When MnNiZn (P4mm) is calculated with r²SCAN, the strain at the best simple match to MgAl2O4(001) that keeps its symmetry is 1.0 %.
We ran PBE+U on CuCrO$_{2}$ (R-3m) and found that its net moment is 0.00 μB per atom.
When MnFe$_{4}$Co$_{5}$ (P4/m) is calculated with r²SCAN, the volume is 11.5 Å³ per atom.
When NaMn$_{2}$GaO$_{4}$ (I-42m) is calculated with r2SCAN+U, the volume is 13.2 Å³ per atom.
When Li$_{2}$BaCl$_{4}$ (I422) is calculated with r²SCAN, the energy of formation is -2.40 eV per atom.
We ran r²SCAN on BaMgGeO$_{4}$ (I-4) and found that its static permittivity is 8.9.
When YHSe (P4/nmm) is calculated with r²SCAN, the net moment is 0.00 μB per atom.
When KBa2SbO (P4/mmm) is calculated with r2SCAN+rVV10, the energy of formation is -1.76 eV per atom.
We ran HSE on tetragonal YSF and found that its computed least direct gap is 2.28 eV.
When Li2HfO3 (C2/m) is calculated with HSE, the computed least direct gap is 6.33 eV.
We ran r2SCAN+U on Ba$_{2}$FeF$_{6}$ (I4/mmm) and found that its net moment is 0.00 μB per atom.
When Ba$_{8}$Sb$_{4}$H$_{2}$O (I4/mmm) is calculated with r2SCAN+rVV10, the net moment is 0.00 μB per atom.
We ran r²SCAN on LaMn$_{2}$O$_{6}$ (P-31m) and found that its net moment is 0.56 μB per atom.
When CsLiCl$_{2}$ (P4/nmm) is calculated with r²SCAN, the volume is 28.5 Å³ per atom.
Experiment gives Li2CO3 (C2/c) a formation enthalpy of -1215.5 kJ/mol (monoclinic, 298 K). We ran r²SCAN on zabuyelite (Li2CO3) (C2/c) and found that its energy of formation is -2.02 eV per atom.
When La$_{3}$Mn$_{4}$As$_{3}$O$_{4}$ (P4/mmm) is calculated with r2SCAN+rVV10, the net moment is 0.00 μB per atom.